Computed values

Calculations on MnCo2 in Fmmm, orthorhombic with PET-OMat-S (machine-learned potential) yield a modulus of rigidity (Hill average) of 53.01 GPa, an isotropic Young's modulus in the Voigt–Reuss–Hill (VRH) scheme of 139.0 GPa, a highest phonon frequency at q = 0 for the cell used in the calculation of 265.7 cm^-1, a Poisson's ratio νH in the Hill approximation of 0.311, an aggregate compressional wave velocity VP of 4.775 km s⁻¹ and a transverse sound velocity vt of the polycrystalline aggregate of 2.499 km s⁻¹.
With PET-MAD-S 1.6 (machine-learned potential), we obtain for Ca3MgN in Pm-3m, cubic an incompressibility of 40 GPa.